With r2SCAN, we obtain for the MgZnSnO₄(110) surface (space group P4₁22) a surface energy γ of 1.4 J/m2.
With r2SCAN, we obtain for PdP₃ (space group Im-3) a bulk modulus K of 115 GPa.
Calculations on kesterite-type Cu₂ZnSnS₄ with phonons at Γ and the response to a field (r²SCAN) yield a low-frequency dielectric constant used as input to AMSET of 11.8 and an effective polar-optical-phonon (POP) energy of 36 meV.
With r²SCAN with independent particles and HSE06's gap, where absorption reaches 1 per μm, we obtain for ordered AgIn₀.₅Ga₀.₅S₂ (space group I-4) (gap: HSE06, wavelength: 248, thickness: 500) a photon energy at which the absorption coefficient reaches 1 μm⁻¹ of 1.97 eV.
With HSE06, we obtain for Li₂SrGeTe₄ (space group I-42m) a calculated min. direct gap of 0.74 eV.
Calculations on Mg2Cd3TeS4 (space group I-4m2) with derived from AMSET without the carriers' screening of phonons (r²SCAN's bands fitted to HSE06's, with spin-orbit coupling), and from the phonons' Boltzmann equation (r²SCAN+rVV10) yield a maximum p-type thermoelectric figure of merit at 600 K (κL scaled from 300 K) of 0.349.
With r2SCAN, we obtain for ScCu₄Si₂ (space group P4₂/mnm) a ΔEf of -0.4 eV per atom.
Calculations on In7AlAs8 (space group F-43m) with r²SCAN+rVV10 yield a κL along the highest-κ direction at 300 K (r2SCAN, BTE) of 15.68 W m⁻¹ K⁻¹.
With DD-RSH-CAM with spin-orbit coupling, we obtain for CdBeS₂ (space group I-42d) a calculated smallest vertical gap relative to the band gap Eg, both from DD-RSH-CAM of 0.00 eV.
Calculations on ordered Ta₀.₃Nb₀.₇ (space group C2/m) with r2SCAN yield a signed spin polarisation of the current (majority +, minority −) of 0.00 %, an ωp,min over all directions of 7.09 eV, an intraband plasma frequency maximised over crystal directions of 7.20 eV, a product of bulk resistivity and electron mean free path of 5.3 10⁻¹⁶ Ω m², a product of bulk resistivity and mean free path along the most favourable axis of 5.2 10⁻¹⁶ Ω m² and a resistivity × electron MFP, worst axis of 5.4 10⁻¹⁶ Ω m².
With r2SCAN, we obtain for MoPd₃ (space group R-3m) a shear modulus of 54 GPa and a Young's modulus E of 150 GPa.
With r2SCAN, we obtain for Al₂GeTe (space group I-42d) a theoretical density of 3.94 g/cm3, a decomposition energy (negative if stable) of -5 meV atom⁻¹ and a cohesive energy of 3.60 eV per atom.